Calculated properties

| crystal | space group | system | functional | density of states within about 0.2 eV of the Fermi level [states/eV per atom] |
|---|---|---|---|---|
| AuSb | R-3m | (11-20) surface, 8.2 Å film | r²SCAN | 0.324 |